Calculated properties

vdW-DF-C09 gives Ba2Ru2AsPF2 [Imma] (remark: doubtful: it includes the strain energy of another functional's geometry) an energy of mixing from BaRuPF and BaRuAsF in the P4/nmm structure of -0.687 meV/atom.